DFT results

| Crystal | System | Method | Remark | ¹⁷O quadrupole coupling constant (C_Q) [MHz] |
|---|---|---|---|---|
| amorphous InGaZnO4 | O atom (bonded to 1 In and 2 Ga; 2.88 Å from the defect) at an O vacancy holding two H (charge 0; as two H on metals; the missing O was bonded to 3 In and 1 Zn; nearest metals In at 1.8 Å, Zn at 2.0 Å, In at 2.2 Å, In at 2.6 Å and Ga at 3.5 Å) | LAK on r²SCAN geometries | such values missed their lab check; a learned potential made the glass; includes a lasting rearrangement of the glass | 4.92 |